Crystal & Case & Functional & Remark & log10(k$_{d}$/s⁻¹) for desorption at 200 °C & log10(k$_{d}$/s⁻¹) for desorption at 300 °C & log10(k$_{d}$/s⁻¹) for desorption at 400 °C \\
\hline
CO on Ru(10$\bar{1}$1) & - & detailed balance with unit sticking on optB88-vdW//rev-vdW-DF2 & the same calculation in rev-vdW-DF2 missed its lab check on binding energies & -5.6 & -1.8 & 0.7 \\
CH$_{2}$NH(ads) on the mixed Si–Ti termination of C54-TiSi$_{2}$(131) (unit cell edges a < b < c) & - & detailed balance with unit sticking on rev-vdW-DF2 & this method missed its lab check on binding energies & -5.1 & -1.1 & 1.7 \\
Co(CH$_{2}$CHCH$_{2}$)(CO)$_{3}$ on Co/Si-terminated CoSi$_{2}$(110) & - & detailed balance with unit sticking on r2SCAN+rVV10//rev-vdW-DF2 & the same calculation in rev-vdW-DF2 missed its lab check on binding energies & 10.9 & 11.9 & 12.6 \\
MeCpH adsorbed on Si-terminated PtSi(011) (axes b < a < c) & MeCpH: 1-methylcyclopentadiene & detailed balance with unit sticking on RPBE//rev-vdW-DF2 & the same calculation in rev-vdW-DF2 missed its lab check on binding energies & 8.9 & 10.6 & 11.8 \\
NH$_{3}$ on Pt(111) & - & detailed balance with unit sticking on RPBE//rev-vdW-DF2 & the same calculation in rev-vdW-DF2 missed its lab check on binding energies & 9.9 & 10.8 & 11.4 \\
Cl adatom on Al-terminated Al$_{3}$Ta(110) & - & detailed balance with unit sticking on rev-vdW-DF2 & this method missed its lab check on binding energies & -27.0 & -19.8 & -14.8 \\
CH3CCC(CH3)O adsorbed on Mo(110) & - & detailed balance with unit sticking on optB88-vdW//rev-vdW-DF2 & the same calculation in rev-vdW-DF2 missed its lab check on binding energies & -30.8 & -21.9 & -15.7 \\
SiCl$_{3}$CH$_{3}$ on Cu(111) & - & detailed balance with unit sticking on rev-vdW-DF2 & this method missed its lab check on binding energies & 12.3 & 12.8 & 13.2 \\
atomic Cl adsorbed on N-terminated ε-TaN(10-11) & - & detailed balance with unit sticking on r2SCAN+rVV10//rev-vdW-DF2 & the same calculation in rev-vdW-DF2 missed its lab check on binding energies & -38.0 & -28.9 & -22.5 \\
SiHF$_{3}$ on Co/Si-terminated CoSi(100) & - & detailed balance with unit sticking on rev-vdW-DF2 & this method missed its lab check on binding energies & 4.1 & 6.2 & 7.6 \\
AlCl₂F adsorbate on the Al/Co-terminated CoAl(110) facet & - & detailed balance with unit sticking on optB88-vdW//rev-vdW-DF2 & the same calculation in rev-vdW-DF2 missed its lab check on binding energies; some starts fell apart, so it may be short-lived & -3.9 & -0.3 & 2.2 \\
Co(CO)$_{3}$(NO) on Co(0001) & - & detailed balance with unit sticking on optB88-vdW//rev-vdW-DF2 & the same calculation in rev-vdW-DF2 missed its lab check on binding energies; a ligand is bound by another atom than usual; some starts fell apart, so it may be short-lived & -9.7 & -4.6 & -1.1 \\